Task: estimate the PET-OMat-S (machine-learned potential) result for the neutral Cu vacancy (V_Cu) in NiCuAl intermetallic (P3m1) (27-atom cell, from the pure elements).
Answer: formation energy E_f 1.20 eV

Q: What does DFT-LDA give for Mo substituting for Cr in TiCrC2 (R-3m) (1 in 7)?
A: The electronic density of states near the Fermi level (within about 0.4 eV) is 0.501 states/eV per atom.

Task: estimate the GGA-PBE result for a (11-20)-oriented surface of CdPb intermetallic (P-6m2) (6.8 Å film).
Answer: vacuum work function 3.64 eV

Task: estimate the HSE06@PBE result for a (110)-oriented surface of indium gallium nitride InGaN2 (I-42d) (6.8 Å film).
Answer: ionisation energy 6.21 eV

Task: estimate the PBE+D3 result for the neutral Se vacancy (V_Se) in Rb2Li2SeS (P21/m) (24-atom cell).
Answer: calculated largest eigenvalue gap in the neighborhood of the Fermi level 1.774 eV and calculated E_gap (HOMO-LUMO) 0.898 eV

Q: What does mBJ give for BaSrZrTiO6 (Pmmm) (remark: doubtful)?
A: The orientationally averaged effective hole mass (harmonic average) is 1.671 m_e.

Q: What does PET-MAD-S 1.6 (machine-learned potential) give for LiSi2N3 (Cmc21)?
A: The volume per atom is 9.7 Å³ per atom.

Task: estimate the GGA-PBE result for Cu2ClI (Pmc21).
Answer: compression modulus 45 GPa

Task: estimate the GGA-PBE result for a (001)-oriented surface of CrB-type strontium monosilicide (16.2 Å film).
Answer: vacuum work function 2.76 eV

Q: What does GGA-PBEsol give for PbCd5SeS4Te (Cm)?
A: The formation energy referenced to the Cm phases of PbCd5Se5Te and PbCd5S5Te is 3.136 meV/atom.

Q: What does GGA-PBEsol give for TaWO4 (Cmmm)?
A: The lattice parameter along the a axis is 7.008 angstrom, the b lattice parameter is 7.052 angstrom, the lattice parameter c is 2.757 angstrom, the volumetric mass density is 10.45 g/cm³, the mean NN distance is 1.992 angstrom and the minimum atomic pair distance r_min is 1.972 angstrom.

Q: What does PW91 give for the (010) surface of HfVO4 (Pc) (4.9 Å film)?
A: The maximum local spin moment is 0.952 μ_B.

Q: What does PET-OMAD-S (machine-learned potential) give for LiAg2 (P-3m1)?
A: The ΔHf is -0.10 eV/atom.

Task: estimate the SevenNet-0 (machine-learned potential) result for CrNb2CN2 (Imm2).
Answer: volume per atom 10.5 Å³ per atom

Task: estimate the PBE+D3(BJ) result for the neutral S vacancy (V_S) (site 3 of 4) in titanium zirconium sulfide TiZrS4 (P3m1) (24-atom cell, from the pure elements).
Answer: formation energy E_f 2.55 eV

Q: What does WC give for a sheet of SnPb3TeSSe2 (remark: doubtful: it includes the strain energy of another functional's geometry)?
A: The alloy formation energy referenced to the corresponding SnPb3S2Se2 and SnPb3Te2Se2 sheets is -8.998 meV/atom.

Task: estimate the GGA-PBEsol result for a (100)-oriented surface of gallium aluminum antimonide Ga3Al2Sb5 (Imm2) (6.5 Å film).
Answer: EA 4.59 eV

Q: What does r²SCAN give for the (11-20) surface of NaBiS2 (R-3m) (4.0 Å film)?
A: The EA is 2.39 eV.

Task: estimate the GGA-PBEsol result for a (100)-oriented surface of indium gallium aluminum phosphide In3Ga2AlP6 (C2) (12.0 Å film).
Answer: ionisation energy 5.39 eV

Task: estimate the GGA-PBE result for the aluminum indium nitride AlInN2 (Cm).
Answer: average distance from In to its 4 nearest neighbors 2.177 angstrom and average distance from Al to its 4 nearest neighbors 1.918 angstrom

Q: What does EAM (force field) give for W12TaMo intermetallic (P-1)?
A: The Hill shear modulus is 147.8 GPa, the Hill-averaged Young's modulus is 380.0 GPa, the maximum zone-centre vibrational frequency of the computational cell is 244.5 cm^-1, the formation energy referenced to the C2/m phases of W6Mo and W6Ta is -3.010 meV/atom, the νH is 0.285 and the vL (polycrystal) is 5.167 km s⁻¹.

Q: What does PBE+D3(BJ) give for an As dopant on a Se site (As_Se) (site 1 of 3) in NbWSSe3 (P3m1) (1 in 12)?
A: The lattice parameter along the a axis is 3.312 angstrom, the lattice parameter c is 12.46 angstrom, the average distance from the impurity site to the 3 nearest atoms is 2.641 angstrom and the ΔV_atom/V_atom is -0.618 %.

Q: What does GGA-PBEsol give for Cd5ZnP2BiAs (Amm2)?
A: The volume per atom is 24.6 Å³ per atom.

Task: estimate the DFT-LDA result for a (111)-oriented surface of antifluorite dipotassium monosulfide (8.5 Å film) (remark: doubtful: it includes the strain energy of another functional's geometry).
Answer: surface energy per unit area 0.25 J/m²